We ran MACE-MPA-0 (machine-learned potential) on BiLuBa₂O₆ in Fm3̄m and found that its structural energy difference relative to the R3̄ form is 4.51 meV/atom.